Simulation summary

Within r²SCAN, MgSc4Al5 (space group P4/mmm, #123) (+3% biaxial strain in the (001) plane) is found to have a lattice constant a of 3.286 Å, a lattice constant c of 17.81 Å, a density of 2.928 g/cm³, a mean distance to the nearest neighbour of 2.918 Å, a shortest distance from Mg to its first shell of neighbours of 2.867 Å and a longest distance from Mg to its first shell of neighbours of 3.286 Å.
Within HSE, Sc5AgS8 (space group F-43m, #216) (+1% biaxial strain in the (111) plane) is found to have a lattice constant a of 10.78 Å, a density of 3.127 g/cm³, a mean distance to the nearest neighbour of 2.510 Å, a shortest distance from Sc to its first shell of neighbours of 2.467 Å, a longest distance from Sc to its first shell of neighbours of 2.682 Å and a strain normal to the (111) plane of -0.944 %.
La2RhPdB2N2 (space group P-4m2, #115) was studied in r²SCAN, where its lattice constant a equals 3.869 Å, its lattice constant c equals 7.598 Å, its density equals 7.837 g/cm³ and its mean distance to the nearest neighbour equals 1.908 Å.
Cd2Sn2ZnSe5 (space group R3m, #160) (at 1.5 GPa) was studied in r²SCAN, where its lattice constant a equals 4.025 Å, its lattice constant c equals 49.63 Å, its density equals 6.599 g/cm³, its mean distance to the nearest neighbour equals 2.826 Å, its shortest distance from Se to its first shell of neighbours equals 2.703 Å and its longest distance from Se to its first shell of neighbours equals 2.952 Å.